triclinic ordered AgCd0.5Zn1.5GaS4 (P1, no. 1), (001)-oriented surface / r2SCAN+rVV10 / surface energy 0.58 J/m2
tetragonal sodium perrhenate (I41/a, no. 88), (213)-oriented surface / r²SCAN / surface energy 0.24 J/m2
Na3HgBi (R3m), (01-12) surface / r2SCAN+rVV10 (remark: may be polar) / surface energy 0.40 J/m2
tetragonal Sb2OTe2 (P4/nmm, no. 129), (201)-oriented surface / r2SCAN+rVV10 (remark: perhaps lowered by a distortion) / surface energy 0.16 J/m2
NbVCo (Amm2), (001) surface / r²SCAN / surface energy 2.78 J/m2
hexagonal Gd3ZnAlS7 (P63, no. 173), (10-11)-oriented surface / r²SCAN / surface energy 0.70 J/m2
TlSn4Se8 (R-3m), (01-18) surface / r2SCAN+rVV10 / surface energy 0.25 J/m2
Pd3Cu13 (Amm2), (011) surface / r²SCAN / surface energy 1.78 J/m2
ScPtGe (Pnma), (101) surface / r2SCAN+rVV10 / surface energy 1.59 J/m2
eta-W3Fe3C, (110)-oriented surface / r²SCAN / surface energy 3.00 J/m2
Ti8ON3 (Cmmm), (001) surface / r²SCAN / surface energy 2.58 J/m2
SrW2O6 (C2/m), (001) surface / r²SCAN / surface energy 0.93 J/m2
monoclinic Cu2CdSiSeS3 (Cm, no. 8), (001)-oriented surface / r²SCAN (remark: may be polar) / surface energy 1.00 J/m2
cubic AgIn5S8 (F-43m, no. 216), (311)-oriented surface / r2SCAN+rVV10 / surface energy 0.59 J/m2
monoclinic Li6In3Sn (P21/m, no. 11), (20-1)-oriented surface / r²SCAN / surface energy 0.55 J/m2
triclinic SrCuO2(O2) (P-1, no. 2), (011)-oriented surface / r2SCAN+U / surface energy 0.38 J/m2
monoclinic La2IrAu (P21/m, no. 11), (20-1)-oriented surface / r²SCAN / surface energy 0.88 J/m2
tetragonal CdIn4Sb4S (I-4, no. 82), (211)-oriented surface / r2SCAN+rVV10 / surface energy 0.59 J/m2
monoclinic Zr2CO (C2/c, no. 15), (100)-oriented surface / r²SCAN / surface energy 1.77 J/m2
monoclinic Sc8C2N3 (C2/m, no. 12), (221)-oriented surface / r²SCAN / surface energy 1.25 J/m2
chalcopyrite zinc silicon arsenide (I-42d, no. 122), (110)-oriented surface / r²SCAN / surface energy 0.77 J/m2
Pd5Ge (C2/m), (023) surface / r2SCAN+rVV10 / surface energy 1.74 J/m2
tetragonal Nb4CrSi3 (I4/mcm, no. 140), (111)-oriented surface / r²SCAN / surface energy 2.39 J/m2
Ag2MoO4 (Fd-3m), (310) surface / r²SCAN / surface energy 0.47 J/m2